First-principles data

Compound	Case	Theory	Remark	ΔE relative to 0.5 TiO2 (rutile) + 0.5 GeO2 (rutile) [meV per formula unit]
coherent rutile TiO2/GeO2 multilayer with periodic (001) stacking	2/2 cation-layer stacking, stress-free	HSE06 on r²SCAN+rVV10 geometries	not checked against measurements	124.7